Computed values

r²SCAN with HSE06 band edges run on rutile hafnium dioxide, Zr dopant on a Hf site (Zr_Hf) (remark: further charges may be stable) finished: trap level E_t − E_v (0/2-) = 5.25 eV, trap depth E_c − E_t (0/2-) = 0.39 eV, trap depth E_c − E_t (2-/4-) = 0.25 eV
DFT-HSE06 run on stannite-type Cu2CdSnTe4, F dopant on a Te site (F_Te) finished: trap level E_t − E_v (+/-) = 0.45 eV, trap depth E_c − E_t (+/-) = 0.26 eV
DFT-HSE06 run on thortveitite-type indium pyrosilicate, O self-interstitial (O_i) finished: trap level E_t − E_v (2+/+) = 1.37 eV, trap depth E_c − E_t (2+/+) = 3.34 eV
r²SCAN with HSE06 band edges run on BaSi(PO4)2 [No. 12], C dopant on an O site (C_O), 8j site at (0.02, 0.25, 0.33) (remark: further charges may be stable) finished: trap level E_t − E_v (4+/2+) = 1.04 eV, trap depth E_c − E_t (4+/2+) = 6.35 eV